* Au3Ag4Sn2 in #12: PET-OMAD-S (machine-learned potential) formation energy -0.07 eV/atom